Calculated properties

With HSE, we obtain for a Si atom (bonded to 3 O at 1.59 to 1.63 Å and 1 N at 1.72 Å; 3.0 Å from the defect's centre; 0.9 Å into the amorphous Si4O5N2 from the interface) at an N vacancy (charge 0; spin moment 1 μB; 3.0 Å into the amorphous Si4O5N2 from the interface) in a stack of Si(001) with an overlayer of Si4O5N2 (remark: one small model of the interface; atoms move off their sites) a ground-state intrinsic atomic orbital (IAO) charge on the silicon atom of 1.73 e.
Calculations on the reaction O-H* + ZnMe2 → O-ZnMe* + CH4 (first ligand exchange) on α-cristobalite SiO2(101) with a single-silanol surface concentration of 4.9 × 10¹⁴ cm⁻² (1.63 nm² surface cell) with transition-state theory on HSE06-D3(BJ)//r²SCAN+rVV10 with a CCSD(T) cluster correction (remark: r2SCAN+rVV10 missed its lab check on barriers) yield a base-10 logarithm of the forward reaction rate (s⁻¹ per vacant site) for the gaseous reactant at 1 Torr and 100 °C of 0.9, a base-10 logarithm of the forward reaction rate (s⁻¹ per vacant site) for the gaseous reactant at 1 Torr and 200 °C of 0.9, a base-10 logarithm of the forward reaction rate (s⁻¹ per vacant site) for the gaseous reactant at 1 Torr and 300 °C of 1.0, a base-10 logarithm of the forward reaction rate (s⁻¹ per vacant site) for the gaseous reactant at 1 Torr and 400 °C of 1.0, a log10 of the rate constant (s⁻¹) for reaction from the adsorbed state at 100 °C of 4.7 and a log10 of the rate constant (s⁻¹) for reaction from the adsorbed state at 200 °C of 6.3.
Calculations on regular network La-O bond near the interface of a-HfO2 with an a-La2O3 overlayer (0.9 Å into the amorphous HfO2 from interface 1, total charge 0, reaction: La-O + H2 → La-H + H-O) with HSE (remark: one path at one site in one model; the H2 is bound to the site; not checked against measurements) yield a forward reaction barrier of 0.45 eV, a reverse energy barrier of 0.36 eV and an energy change of the reaction (products minus reactants) of 0.09 eV.
Calculations on Co at an interstitial site (Co_i) in rhombohedral perovskite lanthanum aluminum oxide with r²SCAN with HSE06 band edges (remark: a lower state may be missing; less sure for a partly filled d or f shell; r2SCAN misplaces the host's 4f levels; the host's gap may be too narrow) yield a (3+/2+) triple donor level above the valence band of 1.06 eV, a (3+/2+) triple donor level below the conduction band of 4.26 eV, a (2+/+) double donor level above the valence band of 2.02 eV, a (2+/+) double donor level below the conduction band of 3.30 eV, a (+/0) donor level above the valence band of 4.11 eV and a (+/0) donor level below the conduction band of 1.21 eV.
With RPBE//rev-vdW-DF2, we obtain for the decomposition of surface-bound NH3 to surface-bound NH2 and H on Ru(10-15) with 8.9 coadsorbed NH per nm² (1.35 nm² surface supercell) a reaction barrier measured from the adsorbed reactant of 1.31 eV, an Ea,rev (from separately adsorbed products) of 1.59 eV, an apparent activation barrier, referenced to the gas-phase reactant of 1.31 eV and a ΔETS relative to the clean surface (gas-phase reference for both) of 1.22 eV.
With HSE06 ΔSCF on r²SCAN+rVV10 geometries, we obtain for a Sn atom (in C8H25N4Sn; bonded to 4 N, and to N of the surface) of reacted Sn(NMe2)4 (turned into C8H25N4Sn (with H from the slab, on Hf and N)) on amino-functionalized (001) facet of monoclinic-phase HfO2, carrying 3.8 NH2 bridges and 3.8 OH bridges per nm² (surface coverage 0.95 nm⁻²) (remark: its lab check passed, but had no case like this; the surface is metastable, as it has a lower form; its calibration, in a metal, may not carry over; other products may be lower) a Sn 3d5/2 core-level binding energy (CLBE, from the surface's pre-adsorption vacuum level, aligned to one measured peak) of 490.79 eV.
With transition-state theory with Eckart tunneling on ωB97M-V//ωB97X-D3(BJ), we obtain for the gas-phase reaction of TaI5 with (CH3)2NNH2 to form Ta(CH3N(CH3)NH)I4 by proton transfer and HI elimination (remark: this method missed its lab check on rates; overstated, as the saddle lies below the reactants) a log10 of the ratio of reaction rate to collision rate at 100 °C in the high-pressure limit of -5.5, a log10 of the ratio of reaction rate to collision rate at 200 °C in the high-pressure limit of -5.7, a log10 of the ratio of reaction rate to collision rate at 300 °C in the high-pressure limit of -5.8 and a log10 of the ratio of reaction rate to collision rate at 400 °C in the high-pressure limit of -5.9.
Calculations on an ordered monolayer of the thiol C18H38S (R-SH → RS* + ½ H2, R = octadecyl) on bare β-Mo2N(001) (2-molecule cell, 3.69 molecules/nm²) with rev-vdW-DF2 (remark: r2SCAN+rVV10's magnetism here may be an artefact) yield a number of gauche torsions along the tails, Ng of 0 per cell, a mean molecule–substrate bond count of 3 per molecule and an avg. bond length, adsorbate S to substrate Mo of 2.57 Å.
Calculations on vacancy-mediated migration of Rh in cubic PtAl2 (platinum dialuminide) (Fm-3m) (occupying the Al lattice site, associated with a missing Al atom) with PBEsol on r²SCAN geometries (remark: not checked against measurements) yield an impurity–vacancy binding energy (positive if attractive) of 0.96 eV.
Calculations on the band of the antisymmetric deformation of CH3 bonded to Si (the lower in wavenumber of 2 such; 5 modes per cell) at the reacting site after the step SiMe3Cl → SiMe3* + Cl* on bare α-Al2O3(0001) (1.4 nm² cell) with rev-vdW-DF2 (remark: not checked against measurements; other bonds also changed, which the equation doesn't show; the product may have lower forms) yield an IR intensity per cell with the field normal to the surface of 8.3 km/mol.
With DD-PBE0 on HSE06 geometries, we obtain for Cl at an interstitial site (Cl_i) in elemental silicon-I (charge 0, spin 1/2, about C2 symmetry, nucleus: Si with 1 Cl at 2.17 Å and 3 Si at 2.31 to 2.37 Å, with the most spin, mean of 2 alike) (remark: the cell is far too small for this state; sensitive to the k-mesh) a ∫(ρ↑ − ρ↓) dV over the atom's Voronoi cell of 0.064 electrons.
With r²SCAN, we obtain for Ge substituting for Ga at the Ga core of a 30° Shockley partial in cubic GaAs (gallium monoarsenide) (F-43m) (Burgers vector 1/6⟨112⟩, line along ⟨110⟩, glide plane (111), core structure: glide set, with its core atoms paired along the line, one defect per 16.0 Å of line) (remark: this method missed its lab check in Si; includes the potential of a charged line, which depends on the cell) a binding energy to the dislocation (positive = attractive) at a Fermi level 0.18 eV above the VBM of 0.76 eV and a binding energy to the dislocation (positive = attractive) at a Fermi level 0.88 eV above the VBM of 0.76 eV.
With GGA-PBEsol, we obtain for O on Se's site next to interstitial H in 2H-WSe2 (P63/mmc) (2H polytype, at the measured lattice, charge 0, C3v symmetry, local vibrational mode: the highest of 4, mainly a stretch of O-H) a harmonic frequency calculated in the 72-atom host supercell with one k-point of 3006 1/cm.
With rev-vdW-DF2, we obtain for the reaction RhCp(CO)2* + H* → Rh(CO)2* + CpH* on Rh(211) precovered with 11.2 H per nm² (1.78 nm² surface supercell) (remark: this method missed its lab check on clean surfaces' barriers; an adsorbate's ring lies on the surface, and has nearly left its metal; the barrier may be too low, as DFT didn't follow the whole path; DFT didn't follow the whole path) a barrier height from the separately adsorbed reactants of 0.79 eV.
Calculations on a surface Cu atom (bonded to 8 Cu, and to O of the adsorbate; level with the adsorbate-free surface's top heavy atom; one of 4 alike) beside intact adsorbed Mo(CO)6 on clean Cu(100) surface (surface coverage 0.99 nm⁻²) with RPBE ΔSCF on r²SCAN+rVV10 geometries (remark: its lab check passed, but had no case like this; at best metastable, as a reacted form is lower) yield a Cu 2p3/2 binding energy (referenced to the Fermi level, calibrated to one measured line) of 932.49 eV and a Cu 2p3/2 core-level shift with respect to the substrate line of -0.32 eV.
Calculations on N on O's site next to P on Si's site in HfSiO4 (I41/amd) (charge 0, Cs symmetry, atom: the defect's N, with 1 P, 2 Hf and 2 O as neighbours) with r²SCAN yield a largest wavenumber from the one-atom partial Hessian (rest of the lattice frozen) of 1069 1/cm, a second-highest vibrational wavenumber from the single-atom partial Hessian (all other atoms frozen) of 572 1/cm and an Einstein-oscillator wavenumber ν̃_E for one atom vibrating along its axis of smallest force constant in an otherwise rigid lattice of 379 1/cm.
Calculations on the recoil ejection of SiF from the surface of initially bare β-Si3N4(10-10), then modified (added HF: 0.8 per nm²) (SiF launched as a whole with 15.37 eV along the outward normal, its Si having 3 bonds to surface N and lying 1.58 Å below the outermost atom, 1.32 nm² surface cell, T = 0 K, single trajectory) with r²SCAN molecular dynamics yield a normal kinetic energy of SiF at 6.87 fs of 12.83 eV, a normal kinetic energy of SiF at 14.23 fs of 8.11 eV, a normal kinetic energy of SiF at 24.31 fs of 4.52 eV, a normal kinetic energy of SiF at 37.81 fs of 3.03 eV, a normal kinetic energy of SiF at 52.81 fs of 2.00 eV and a normal kinetic energy of SiF at 72.31 fs of 1.29 eV.
With r²SCAN, we obtain for an O atom (bonded to 2 Ga and 1 Zn; 3.71 Å from the defect) at interstitial H (charge +1; as a hydroxyl; nearest metals Zn at 2.3 Å, Zn at 2.4 Å, Zn at 2.8 Å, Zn at 2.9 Å and In at 2.9 Å) in amorphous In-Ga-Zn-O (In:Ga:Zn = 1:3:6) (remark: not checked against measurements; a learned potential made the glass; without the cell's charged background, about 0.2 eV higher per unit of positive charge; with the core hole its sign may differ) an initial-state O 1s core-level binding energy shift relative to the O average in the defect-free film of 0.41 eV and an initial-state O 1s core-level shift (CLS) from the same atom's binding energy in the pristine structure of 0.03 eV.
Calculations on the reaction In(OiPr)2* + F* + iPrOH(g) → In(OiPr)3* + HF(g) at a top In atom (originally bonded to 3 O and 3 F) on surface-fluorinated bixbyite In2O3(111) (F coverage: 3.4 atoms/nm²) (surface unit cell of 1.78 nm²) with RPBE//r²SCAN+rVV10 (remark: not checked against measurements; a state may be metastable) yield a reaction energy of ligand uptake of 1.06 eV.
Calculations on rock salt GaN with Be on 12.5% of the cation sites and Hf on 12.5% of the cation sites (stress-free, one quasi-random Ga36Be6Hf6N48 cell) with r²SCAN (remark: the same calculation in HSE06 missed its lab check) yield a computed VBM–CBM gap (counting any defect levels) of 2.11 eV.
With LAK on r²SCAN geometries, we obtain for an O atom (bonded to 2 In and 2 Zn at 1.98 to 2.24 Å) in amorphous indium-zinc oxide (1:2 In:Zn) (quenched structure 7, no defects) (remark: such values missed their lab check; a learned potential made the glass) an electric quadrupole coupling constant C_Q of the O-17 nucleus of -2.95 MHz.
With r²SCAN with half a core hole, we obtain for an O atom (neighbours Ga at 1.85 Å (which has 4 O), In at 2.09 Å (5 O), In at 2.14 Å (4 O); 2.57 Å from the defect) at an O vacancy (charge +2; the missing O was bonded to 3 In; nearest metals In at 2.2 Å, In at 2.4 Å, In at 2.7 Å, Ga at 2.8 Å and Zn at 3.3 Å) in amorphous In-Ga-Zn-O (In:Ga:Zn = 2:3:1) (remark: such values missed their lab check; a learned potential made the glass) a change in oxygen K-edge X-ray absorption onset energy from that of the same atom without the defect of -0.16 eV and an O K-edge XAS centroid shift vs. the same atom in the defect-free structure of -0.27 eV.
With r²SCAN-D4/SMD//B3LYP-D4, we obtain for H3O⁺-assisted cleavage of the Si–N bond by HF in water for the SiF3-NHBH2 cluster model of SiBN (microsolvated by 3 additional H2O, c(preassociated etchant) = 1 mol/L, associative path) (remark: this method missed its lab check) a Gibbs free energy of association of the separated reactants into the reactant complex at 25 °C of 27.0 kJ/mol, a ΔG at 25 °C from the separated reactants to the first transition state (Si–F bond formation with hydrogen transfer) of 37.4 kJ/mol, a Gibbs free energy of the first intermediate (adduct) relative to the separated reactants at 25 °C of 33.5 kJ/mol, a free energy of the hydrogen-transfer transition state TS2 with respect to the isolated reactants at 25 °C of 53.4 kJ/mol, a G(INT2, adduct) − G(separated reactants) at 25 °C of 15.4 kJ/mol and a Gibbs free energy of the product complex relative to the separated reactants at 25 °C of -24.1 kJ/mol.
With r²SCAN+rVV10, we obtain for Ca/Si co-doped zinc-blende Al0.67Sc0.33N (8.33% Ca and 8.33% Si, as fractions of cation sites) (zero stress, one Al24Sc16Si4Ca4N48 special quasirandom structure (SQS)) (remark: the same calculation in HSE06 missed its lab check) a computed VBM–CBM gap (counting any defect levels) of 2.52 eV.